DFT results

Calculations on MgCd2ZnTe4 (space group No. 160) (biaxially strained by -2.25% in the (0001) plane, cell otherwise fixed) with PET-OMAD-S (machine-learned potential) yield an energy relative to the unstrained structure of 9.948 meV atom⁻¹ and a half-trace of the in-plane stress tensor (compression negative) of -2.282 GPa.